We ran PBEsol on Fe$_{7}$Al (I4/mmm) ((001) in-plane biaxial strain of +3.6%) and found that its net spin moment is 1.92 μB/atom. We ran SOGGA on AgZn$_{5}$ (F$\bar{4}$3m) and found that its formation enthalpy is 0.02 eV/atom. We ran r2SCAN on H8NC3Cl (P21/c) (+1.2% uniaxial strain along [010]) (remark: without LO-TO splitting) and found that its highest Γ-point phonon frequency is 3137 cm⁻¹. When SrMgO$_{4}$ (C2) ((100) in-plane biaxial strain of +0.5%) is calculated with PBEsol, the effective mass of electrons is 1.32 mₑ. We ran HSE03 on Ca$_{2}$AlCrF$_{10}$ (P$\bar{1}$) (P = 6 GPa) and found that its highest spin moment of any atom is 2.851 Bohr magnetons. We ran r2SCAN-L on P$_{4}$SeO$_{7}$ (P$\bar{1}$) and found that its calculated direct gap E$_{g}$,dir is 3.467 eV. We ran r2SCAN on C$_{8}$H$_{4}$P$_{2}$ (P2$_{1}$/c) (remark: doubtful) and found that its effective mass of electrons is 1.44 mₑ. We ran r2SCAN+rVV10 on Co$_{6}$GaAl$_{5}$ (Cmmm) (remark: doubtful: it includes the strain energy of another functional's geometry) and found that its formation enthalpy is -0.48 eV/atom.